DFT results

HSE06 run on Ba4SbTe2I in I4/mmm, on the lattice of Ba4SbTe2Br finished: calculated band gap = 1.1 eV